Calculated properties

Q: What does ωB97X-D3(BJ) give for gaseous MoSF2⁺ (doublet, cation of: difluorosulfidomolybdenum)?
A: The ZPE is 0.172 eV.

Task: estimate the LAK on r2SCAN geometries result for a Ga atom (neighbours O at 1.80, 1.81 and 1.88 Å; nearest metal In at 2.93 Å; 1.71 Å from the defect) with the most spin in its sphere at an O vacancy (charge +1; the missing O was bonded to 2 In and 1 Ga; nearest metals Ga at 1.7 Å, In at 1.9 Å, In at 2.4 Å, Zn at 3.2 Å and Zn at 3.3 Å) in amorphous InGaZnO4 (cooled at 3 K/ps) (remark: a learned potential made the glass; this form is never the stable one in HSE06).
Answer: s-orbital spin population in the atom's PAW sphere 0.062 electrons, np↑ − np↓ within the atomic PAW sphere 0.098 electrons and d-projected spin population within the atomic PAW sphere 0.013 electrons

Q: What does RPBE//rev-vdW-DF2 give for the reaction Ru(dmpd)2(g) + 7 N2H4(g) → Ru(s) + 14 HCN(g) + 18 H2(g) (dmpd: 2,4-dimethylpentadienyl) (remark: this method missed its lab check, putting depositions too far uphill)?
A: The ΔE_rxn (electronic) is 14.49 eV, the free energy change of the reaction at 200 °C, 1 bar of each gas is -6.40 eV, the free energy change of the reaction at 300 °C, 1 bar of each gas is -9.75 eV and the free energy change of the reaction at 400 °C, 1 bar of each gas is -13.15 eV.

Q: What does transition-state theory on rev-vdW-DF2//r2SCAN+rVV10 give for the reaction O-[C5H13O2Si]* + Mo(NtBu)2(NMe2)2 → O-Mo(NtBu)2(NMe2)* + [C5H13O2Si]NMe2 (Mo(NtBu)2(NMe2)2 = bis(tert-butylimido)bis(dimethylamido)molybdenum) at a full inhibitor layer of trimethoxy(propyl)silane (bound by Si(nPr)(OMe)3 + H* → SiC5H13O2* + CH4O; 2.8 per nm²), less one molecule per cell, on amorphous SiO₂ with 4.1×10¹⁴ OH/cm² (lateral cell area 1.45 nm², under 10 Pa of gas) (remark: not checked against measurements; an unconfirmed saddle; one patch of a glass that a learned potential made; the separated products may be too high; the slab has a lower form; with estimated vibrations)?
A: The lg(r_net / s⁻¹) per site, competing pathways excluded, T = 150 °C is -26.9, the lg(r_net / s⁻¹) per site, competing pathways excluded, T = 250 °C is -22.9 and the lg(r_net / s⁻¹) per site, competing pathways excluded, T = 350 °C is -20.2.